DFT results

| Formula | Space group | System | Method | Remark | Isotropic ¹H hyperfine coupling a [MHz] | Axial ¹H hyperfine coupling b (A∥ = a + 2b) [MHz] | Net spin on the atom (in its Voronoi cell) [electrons] |
|---|---|---|---|---|---|---|---|
| ZrHfO4 | Pc | lanthanum dopant on a zirconium site next to interstitial hydrogen, polar orthorhombic phase, Hf and Zr in alternate (001) planes, charge -1, spin 1/2, about C1 symmetry, nucleus: H with 1 O at 0.97 Å, 1 Hf at 2.36 Å, 1 Zr at 2.43 Å and 1 La at 2.94 Å, part of the defect, 2.43 Å from the atom with the most spin | DD-PBE0 on HSE06 geometries | this charge is never the stable one | 4.72 | 2.37 | 0.006 |
| cubic BN | - | beryllium dopant on a boron site next to interstitial hydrogen, charge -1, spin 1/2, about C3v symmetry, nucleus: H with 1 Be at 1.49 Å and 3 B at 1.62 Å, part of the defect and with the most spin | r2SCAN on HSE06 geometries | this charge is never the stable one | 1280 | 1.37 | 0.469 |